Simulation summary

Within RPBE, an ordered substitutional alloy with B occupying 1/8 of the In sites in indium monophosphide (No. 216) (cell formula In7BP8, SG F-43m, charge 0, shear plane (111), shear direction [11-2], other σ_ij = 0) (remark: past the peak, where the crystal may have given way) is found to have a true (Cauchy) shear stress when sheared by 26.7% of 2.89 GPa.

Zn_Al in Ga3AlP4 (No. 215) (atomically ordered alloy) was studied in hybrid DFT (HSE06), where its distance between Zn and its nearest neighbor P in the -1 charge state equals 2.36 Å and its zinc displacement from the lattice site in the -1 charge state equals 0.00 Å.

A Ga atom (bonded to 4 O; 2.44 Å from the defect) at interstitial H (charge -1; as a hydroxyl; nearest metals Ga at 2.4 Å, In at 2.7 Å, Ga at 3.0 Å, Ga at 3.3 Å and Ga at 3.4 Å) in amorphous mixed oxide of indium, gallium and zinc in the atomic proportions 1:4:1 was studied in LAK on r2SCAN geometries (remark: such values missed their lab check; a learned potential made the glass; metals trap two of the electrons, and in HSE06 such forms are almost never as stable as charge +1; includes a lasting rearrangement of the glass; the sign means little, as η is near 1), where its ⁷¹Ga quadrupolar coupling constant C_Q equals 13.7 MHz.

CH3OH adsorbed on the MeCp-precovered Rh(111) surface (1.9 MeCp/nm²) (supercell area of 1.57 nm²) was studied in rev-vdW-DF2 (remark: this method missed its lab check on clean surfaces; the clean surface's cell may differ in width; it binds differently on the clean surface), where its ΔΔE_ads vs. clean surface (positive = weaker binding) equals 0.15 eV.

A C atom (in CO; bonded to O, and to 3 Cu of the surface) of the adsorbed product of the step Ni(CO)4 → Ni(CO)3* + CO* on pristine Cu(111) (adsorbed at an areal density of 1.14/nm²) was studied in r2SCAN on r2SCAN+rVV10 geometries (remark: the product may have lower forms), where its ground-state QTAIM charge of C equals 0.74 e, its QTAIM charge of C in the presence of the core hole, including the hole's charge equals 0.02 e and its Bader electrons gained by the adsorbate upon core-hole creation (overestimates the charge transfer) equals 1.17.

Within DFT (r2SCAN), La,Ta-codoped polar orthorhombic Hf0.5Zr0.5O2 (Pca2₁) with 6.25% La and 6.25% Ta on the cation sites ((001) film, -2% biaxial strain, Hf14Zr14La2Ta2O64 SQS cell, homogeneous polarization switching with polar and spacer layers interchanged) (remark: not checked against measurements) is found to have a polarization switching barrier of 47.4 meV per formula unit, an E_reversed − E_initial (dopants fixed in place) of -4.3 meV per formula unit and a spontaneous polarisation along c, taken as half the switched charge of 55.9 μC/cm².

The Al_Hf–Cu_i pair in m-hafnium(IV) oxide (charge -1, spin 1/2, about C1 symmetry, nucleus: Cu with 2 O at 1.92 to 1.95 Å, 1 Al at 2.53 Å and 3 Hf at 2.60 to 2.84 Å, part of the defect and with the most spin) was studied in PBEsol on HSE06 geometries (remark: this charge is never the stable one), where its net spin within the atom's Voronoi cell equals 0.247 electrons.

Within DFT (PBEsol), a CuInP2S6-type CuAlP2S6 monolayer (uniform polarization switching, lattice not relaxed along the path) (remark: not checked against measurements) is found to have a ferroelectric reversal barrier of 135.27 meV per 10-atom cell.

Bi on Sr's site in cubic SrTiO3 (Pm-3m) (with the pure elements as reservoirs) was studied in r2SCAN with HSE06 band edges (remark: not checked against measurements), where its energy of defect formation with the Fermi level at the gap centre equals 4.35 eV and its thermodynamically stable charge state at E_F = E_VBM + E_g/2 equals 1 e.

gaseous Sc(SiMe3)Cl2 (name: dichloro(trimethylsilyl)scandium) was studied in binary-encounter-Bethe (BEB) theory on G0W0 levels//ωB97X-D3(BJ) (remark: not checked against measurements), where its Maxwellian EII rate coefficient at kT_e = 2 eV equals 7.8e-16 m³/s, its Maxwellian EII rate coefficient at kT_e = 3 eV equals 6e-15 m³/s, its Maxwellian EII rate coefficient at kT_e = 5 eV equals 3.7e-14 m³/s and its Maxwellian EII rate coefficient at kT_e = 10 eV equals 1.8e-13 m³/s.

Within DFT (r2SCAN), a PKA on the F sublattice of aluminium trifluoride (α-AlF3 structure, struck atom bonded to 2 Al, 176-atom cell, T = 0 K, recoil about 3° off [11-20] and 39° off the nearest bond vector, passing 0.2 Å from the F atom 4.8 Å ahead, one 22.6 eV recoil run) (remark: not checked against measurements) is found to have a stored energy E_stored of the displacement damage after structural relaxation of 5.53 eV.

Within DFT (r2SCAN), Cd diffusion via vacancies in niobium disilicide (No. 180) (occupying the Si lattice site, associated with a missing Si atom) is found to have a Bader charge on Cd in the most stable configuration of -0.08 e, a μ(Cd) in the lowest-energy state of 0 μB, a relaxation volume Ω_rel of the lowest-energy state of 7.3 Å3, a closest Cd-Si contact in the lowest-energy structure of 2.59 Å and a closest Cd-Nb contact in the lowest-energy structure of 2.75 Å.

The band of the C-H stretch of CH bonded to two C and Mo (one mode per cell) at the reacting site after the step RuCp2 → Ru(C5H5)* + C5H5* on bare Mo(110) surface (1.1 nm² surface cell) was studied in DFT (PBEsol) (remark: not checked against measurements; the product may have lower forms), where its out-of-plane IR intensity per cell equals 0.1 km/mol.

Within DFT (PBEsol), interstitial B at the Σ9 (221)[1-10] symmetric tilt grain boundary in fluorite CoSi2 (0.79 at/nm² of solute) (remark: not checked against measurements; the solute's site lies off the boundary plane) is found to have an energy of segregation from the same kind of site in bulk CoSi2 to the most stable site (negative if bound) of -0.01 eV.

the gas-phase protolysis MoHCp(CO)3 + N2H4 → MoH(NH2NH)(CO)3 + CpH was studied in ωB97X-D3(BJ), where its new Mo–N bond length in the first product equals 1.97 Å, its Mayer bond order between the newly bonded Mo and N atoms in the first product equals 1.06, its Hirshfeld stockholder charge on the first product's molybdenum atom equals 0.37 e, its H-C bond length in the second product (bond formed by the reaction) equals 1.11 Å and its MBO(H–C) for the new bond in the second product equals 0.92.

the first transition state in the aqueous cleavage of the Si-O bond of SiF-O at a corner of the cube Si8O12, whose other corners bear H (a cluster model of SiO2) by HF (3 further explicit waters, etchant at 1 mol/L, associative path; at this point: Si-F forms and 2 H transfers) was studied in B3LYP-D4/C-PCM, where its Si(central)–O(leaving) bond length equals 1.626 Å, its imag. freq. (abs. value) equals 185 cm⁻¹, its interatomic distance r(Si-F) for the developing bond equals 2.174 Å and its angle between the forming bond and the leaving-group bond equals 81 °.

Si self-diffusion along the Σ9 (221)[1-10] symmetric tilt grain boundary in diamond-cubic Si (in the 0 charge state) was studied in DFT (PBEsol) (remark: not checked against measurements; not relaxed in its magnetic state), where its change in diffusion activation energy from bulk to boundary (direction of lowest activation energy) equals -0.95 eV.

Within ωB97M-V//r2SCAN+rVV10, Si(OEt)4 adsorbed on hydroxylated rutile SnO2(110), with 4.7 terminal OH and 4.7 bridging OH per nm² (coverage 0.78 per nm², intact) (remark: not checked against measurements; depends on the slab's thickness) is found to have an E_ad (negative values indicate attraction to the surface) of -0.96 eV.

Within DFT (PBEsol), the band of the Ga-O stretch of OH bonded to Ga (one mode per cell) at the reacting site before the step O-H* + O-SiH2(NEt2)* → (O)2SiH2* + HNEt2 (earlier: SiH2(NEt2)2 binds at O-H and loses NEt2 as HNEt2) on a-InGaZnO4 surface at a coverage of 6.9 OH/nm² (1.2 nm² surface cell) (remark: such values missed their lab check in r2SCAN+rVV10; one small patch, and a learned potential made the glass) is found to have a vibrational frequency in the harmonic approximation of 587 cm⁻¹.

Cu at the coincidence interface of Ir(111) with two sheets of graphene (one solute atom per 0.83 nm², matched at 13:16 surface cells, rotated by 13.9°, graphene strained by -0.5% and -0.5%) was studied in r2SCAN+rVV10 (remark: the same calculation in r2SCAN missed its lab check; an idealized interface, with no sites tried inside the graphene), where its segregation-induced change in the ideal work of separation per solute atom left on the graphene side (Rice-Wang, negative = embrittling) equals 3.35 eV and its change in the work of separation per unit area with the solute on the graphene fracture surface equals 0.65 J m-2.

Within r2SCAN+rVV10, the reaction C2H5* → C2H5(g) (desorption of a radical) at a surface Ga atom on otherwise clean GaSb(110) surface (one Sb neighbor left uncapped, A_cell = 1.58 nm²) (remark: not checked against measurements) is found to have a desorption energy (E_des) of 1.33 eV.

Within r2SCAN ΔSCF on r2SCAN+rVV10 geometries, a Co atom (in C12H10Co2O6; bonded to 6 C and Co) of reacted dicobalt hexacarbonyl tert-butylacetylene (rearranged) on hydroxylated monoclinic ZrO2 (-111) facet with 4.5 μ-OH groups per nm² (adsorbed at an areal density of 0.75/nm²) (remark: not checked against measurements; other products may be lower; less sure for a transition metal in a compound) is found to have a core-level Co 2p3/2 binding-energy shift (relative to Co bonded to 5 C and Co in gaseous CCTBA) of -0.87 eV, an initial-state part of the Co 2p3/2 shift (relative to Co bonded to 5 C and Co in gaseous CCTBA) of 0.18 eV and a final-state (screening) part of the Co 2p3/2 shift (relative to Co bonded to 5 C and Co in gaseous CCTBA) of -1.05 eV.

Within ωB97M-V//ωB97X-D3(BJ), an intermediate in the gas-phase ligand-exchange reaction Ga(C2H5)3 + In(CH3)3 → Ga(C2H5)2(CH3) + In(C2H5)(CH3)2 (singlet state, off-pathway, with both old and new bonds present) (remark: not checked against measurements) is found to have an enthalpy relative to the separated reactants at 298 K of -31.3 kJ mol⁻¹.

An ordered substitutional alloy with Cl occupying 1/8 of the N sites in titanium(III) nitride (No. 225) (neutral Ti8N7Cl cell of symmetry Fm-3m, in tension along [100], other stresses relaxed) was studied in RPBE, where its tensile Cauchy stress σ at a strain of 15% equals 21.4 GPa, its tensile Cauchy stress σ at a strain of 17.5% equals 21.2 GPa and its tensile Cauchy stress σ at a strain of 20% equals 20.7 GPa.

Within harmonic transition-state theory on RPBE//rev-vdW-DF2, the reaction (CH3)3CNH2* → CH3C(CH2)(CH3)NH2* + H* on Ru(0001) precovered with 7.9 CO per nm² (1.02 nm² cell) (remark: may be too fast, as any rise to the separated fragments isn't counted; the reactant is unbound in this method, so this means little) is found to have a lg(k_fwd/s⁻¹) at 200 °C of 4.1, a lg(k_fwd/s⁻¹) at 300 °C of 5.6 and a lg(k_fwd/s⁻¹) at 400 °C of 6.7.

Within optB88-vdW//rev-vdW-DF2, the reaction iPr-amd* → CH3CH(CH3)NC(CH3)NC(CH3)CH3* + H* on Al-terminated Ni2Al3(10-11) (iPr-amd: N,N'-diisopropylacetamidinate) (remark: the same calculation in rev-vdW-DF2 missed its lab check) is found to have an E_a from the adsorbed reactant of 1.06 eV.

The etch step Cl2(g) → 2 Cl (each on 1 Si) (Cl2 breaking its Cl-Cl bond) on bare 4H-SiC(11-20) surface (1.07 nm² supercell) was studied in transition-state theory on RPBE//r2SCAN+rVV10 (remark: not checked against measurements; a spin crossing wasn't calculated; the path was followed in a higher electronic state; the saddle may be that of another motion), where its log10 of the unimolecular rate constant in s⁻¹ at 25 °C, adsorbed state to transition state equals 11.7 and its log10 of the unimolecular rate constant in s⁻¹ at 250 °C, adsorbed state to transition state equals 12.0.

Within hybrid DFT (HSE06), an As dangling bond (backed by one As, one Ga and one In) with added OH near the interface of Al2O3 on As-terminated In0.5Ga0.5As(001) (1.3 Å into the In0.5Ga0.5As from interface 2, the lower As-terminated (001) face of In0.5Ga0.5As against Al2O3) (remark: one site in one model; a metastable level; a lower structure may be missing; the passivant also bonds to other atoms; the passivant doesn't stay bonded at the defect; the defect moves or rebonds away from this site; its depth differs with its charge; this method missed its lab check) is found to have a defect transition level (0/-1) above E_V of In0.5Ga0.5As of 0.47 eV.

Within rev-vdW-DF2, an ordered monolayer of the sulfonic acid C4H10O3S (R-SO3H → RSO3* + ½ H2, R = butyl) on pristine Ir(111) (remark: this kind of calculation missed its lab check) is found to have a packing density with the lowest energy per molecule among 3.93, 4.49 and 5.24 of 3.93 molecules/nm².

Within HISS, O vacancy close to the GaN(0001)/HfO2 interface (amorphous HfO2 on GaN(000-1) (N face), interface no. 2, 1.9 Å from the interface into the HfO2, site with 2 Hf nearest neighbours) (remark: one site in one model; one charge is only metastable; the glass itself may hold the carrier; the same calculation in HSE06 missed its lab check) is found to have a defect transition level (-1/-2) above E_V of GaN of 4.29 eV.

The band of the free O-H stretch of weakly hydrogen-bonded OH2 bonded to Y (one mode per cell) at the reacting site after the step Y-O-H* + HfCl4 → Y-O-HfCl3* + HCl (earlier: YCp3 binds at O-H and loses Cp as CpH, then H2O replaces the grafted group's Cp with OH, releasing CpH (twice)) on α-cristobalite SiO2(101) surface with 4.9 single silanol groups per nm² (1.6 nm² surface cell) was studied in r2SCAN+rVV10 (remark: not checked against measurements; one OH had gained or lost an atom beforehand, which the equation doesn't show; the product may have lower forms), where its out-of-plane IR intensity per cell equals 0.0 km/mol.

interstitial H in amorphous In-Ga-Mg oxide (In:Ga:Mg = 1:1:1) (154-atom sample no. 5, Fermi level at the conduction band minimum, against ½H2) was studied in DD-PBE0 (remark: a learned potential made the glass; the activation energy is too high, to judge by measurements on In-Ga-Zn oxides), where its formation plus migration energy for long-range diffusion, from the lowest-energy site, charge state +1 equals 1.27 eV.